Formula & Case & Functional & Remark & Result \\
\hline
5-layer stack of BN in Ab Ba Ac Ba Ab stacking & site letters run upward through the stack, cations lowercase and anions uppercase & HSE06 on r2SCAN+rVV10 geometries & not checked against measurements & conduction band edge at M with respect to the vacuum level above the slab -0.983 eV; CBM weight on layer 1 from the bottom 6 %; CBM weight on layer 2 from the bottom 21 %; CBM weight on layer 3 from the bottom 44 %; CBM weight on layer 4 from the bottom 21 %; CBM weight on layer 5 from the bottom 6 % \\
5-layer stack of WS2 in AbA CaC BcB AbA BaB stacking & site letters run upward through the stack, cations lowercase and anions uppercase & r2SCAN+rVV10 & not checked against measurements & E_CBM at wave vector 0.53 × ΓK w.r.t. the vacuum above the top surface -4.034 eV; CBM weight on layer 1 from the bottom 1 %; CBM weight on layer 2 from the bottom 7 %; CBM weight on layer 3 from the bottom 23 %; CBM weight on layer 4 from the bottom 44 %; CBM weight on layer 5 from the bottom 24 % \\